Cs2MnCl6 (Fm-3m): theory against experiment

Lattice constant a: measured: 10.17 Å (K2PtCl6 type, X-ray powder diffraction) | calculated: HSE06 10.45 Å; PBEsol 10.11 Å; r²SCAN 10.28 Å